First-principles data

At the HSE03 level, Hf2TiSiO8 [I-4m2] (+2.4% uniaxial strain along [110]) shows a calculated band-gap energy of 5.26 eV.
At the MACE-MPA-0 (machine-learned potential) level, Co3Pt3Ni2 [R3m] shows a V/N of 13.1 Å³/atom.